Calculated properties

formula, symmetry, system, method, formation energy [eV]
GaAl4P4As, Cm, "neutral Al antisite on the P site (AlP) (site 2 of 4), 30-atom supercell, referenced to the pure elements", DFT (r2SCAN), 4.79